DFT results

We ran DFT-PBE on monoclinic Co1 Fe1 Mn1 Ni1 in No. 10 (-1.5% (001) biaxial strain) and found that its density of states within about 0.2 eV of the Fermi energy is 1.517 states/eV per atom, its average Fermi velocity is 2.228 10⁵ m/s, its spin polarisation near the Fermi level is 8.73 %, its maximum local spin moment is 1.987 μ_B, its energy relative to the unstrained structure is 2.823 meV/atom and its half-trace of the in-plane stress tensor (compression negative) is -4.667 GPa.
We ran DFT (LDA) on rhombohedral Bi2 Ni2 Sr1 Ti1 in No. 160 ((0001) in-plane biaxial strain of +1.6%, no out-of-plane cell relaxation) (remark: doubtful) and found that its density of states within about 0.2 eV of the Fermi energy is 0.239 states/eV per atom.
When FeAu7 in Im-3m is calculated with DFT-PBE, the density of states within about 0.2 eV of the Fermi energy is 0.822 states/eV per atom, the spin polarisation near the Fermi level is -55.81 % and the maximum local spin moment is 3.105 μ_B.
We ran DFT-PBEsol on trigonal B1 In1 N1 Sb1 in No. 156 (-1.2% (0001) biaxial strain) and found that its density of states within about 0.2 eV of the Fermi energy is 0.134 states/eV per atom, its energy relative to the unstrained structure is 3.733 meV/atom and its half-trace of the in-plane stress tensor (compression negative) is -2.887 GPa.
We ran DFT-PBE on orthorhombic Ni1 Pt1 Si2 in No. 26 (+1.5% shear deformation between [100] and [010]) and found that its density of states within about 0.2 eV of the Fermi energy is 0.234 states/eV per atom.
We ran DFT (LDA) on trigonal Re1 S3 Se1 Sn1 in No. 156 (+2.4% [0001] uniaxial strain) and found that its density of states within about 0.2 eV of the Fermi energy is 0.522 states/eV per atom.
We ran r²SCAN+rVV10 on tetragonal Nb2 O6 Pb1 Sr1 in No. 121 and found that its density of states within about 0.2 eV of the Fermi energy is 0.334 states/eV per atom.
When hexagonal C1 N4 Nb5 in No. 187 (under 3 GPa) is calculated with DFT-PBE, the density of states within about 0.2 eV of the Fermi energy is 0.288 states/eV per atom.